Calculated properties

We ran PBEsol+D3(BJ) on ZnSn (P-6m2) and found that its density of states within about 0.2 eV of the Fermi energy is 0.397 states/eV per atom and its mean magnitude of the group velocity on the Fermi surface is 14.26 10⁵ m/s.
When tetragonal Zr₃ZnIn₂ (P4/mmm) is calculated with GGA-PBEsol, the atomic volume is 20.1 Å3/atom.
When monoclinic TaGaSCl₄ (C2) is calculated with rVV10, the E_form is -1.28 eV per atom.
When rhombohedral NaInSe₂ (R3̄m) is calculated with PET-OMat-S (machine-learned potential), the direction-averaged lattice contribution to the thermal conductivity at 300 K is 1.379 W/(m·K), the κL (⊥ c, 300 K) is 1.675 W/(m·K), the phonon thermal conductivity along the c-axis at 300 K is 0.787 W/(m·K) and the average lattice thermal conductivity of the isotopically pure crystal at 300 K is 1.384 W/(m·K).
When trigonal ZrPt₂S₂Se₄ (P3m1) is calculated with rVV10, the second-order elastic constant C33 is 40.12 GPa, the second-order elastic constant C44 is 17.69 GPa and the Poisson's ratio from the Hill-averaged bulk and shear moduli is 0.247.
We ran MACE-MPA-0+D3(BJ) (machine-learned potential) on trigonal ZrSn₂S₄Se₂ (P3m1) and found that its atomic volume is 22.9 Å3/atom.
We ran GGA-PBEsol on cubic TaNbCo₆ (Fm3̄m) and found that its E_form is -0.24 eV per atom.
We ran r2SCAN meta-GGA on hexagonal Cr₂AlB (P6₃/mmc) (uniaxial strain ∥ [112̄0]: -0.8%) and found that its unit cell dimension c is 12.65 Å, its crystallographic density Dx is 5.257 g/cm^3, its nearest-neighbor distance averaged over all atoms is 2.153 Å, its shortest Cr nearest-neighbour distance is 1.998 Å, its longest Cr bond length in the first coordination shell is 2.004 Å and its ⟨ε⊥⟩ is 0.208 %.
When rhombohedral YGaH₆ (R3̄m) (+2% isotropic strain within the (0001) plane) is calculated with r2SCAN meta-GGA, the lattice parameter a is 4.375 Å, the unit cell dimension c is 12.76 Å, the crystallographic density Dx is 3.877 g/cm^3, the nearest-neighbor distance averaged over all atoms is 1.806 Å, the shortest Ga nearest-neighbour distance is 1.717 Å and the longest Ga bond length in the first coordination shell is 1.717 Å.
When AgAuCuSbSe4 (P222) (on the lattice of AgAuCuSbTe4) is calculated with PET-MAD-S 1.6 (machine-learned potential), the lowest Γ-point phonon frequency excluding acoustic modes (imaginary reported as negative) is -39.27 cm-1.
We ran HSEsol on orthorhombic FeCo₃B₂ (Fmm2) and found that its density of states within about 0.4 eV of the Fermi energy is 0.226 states/eV per atom, its spin polarisation near the Fermi level is 1.62 % and its largest local spin magnetic moment μ_spin is 3.143 μB.
We ran r2SCAN meta-GGA on tetragonal NiAu₄In (P4/mmm) (with the lattice vectors of NiAu₄Ag) and found that its lowest Γ-point phonon frequency excluding acoustic modes (imaginary reported as negative) is 37.07 cm-1.
We ran HSE06 hybrid DFT on V2GaC (P63/mmc) (+1.2% uniaxial strain along [11-20]) and found that its calculated band gap is 0.00 eV.
When RaSe2 (C2/c) (on the lattice of RaS2) is calculated with r2SCAN meta-GGA, the calculated band gap is 1.06 eV.
When unstrained SiC (cubic, F-43m) is measured, the smallest direct gap is 6.0 eV (300 K). When 6H-carborundum (+1% isotropic strain within the (101̄0) plane) is calculated with LC-ωPBE, the calculated minimum direct band gap is 9.142 eV.
When orthorhombic EuScZn₄ (Pmmm) is calculated with GGA-PBEsol, the longitudinal wave velocity of the polycrystalline aggregate is 3.993 km s⁻¹, the shear sound speed (polycrystalline) is 2.266 km s⁻¹ and the Debye temperature ΘD from the average sound velocity is 284.4 K.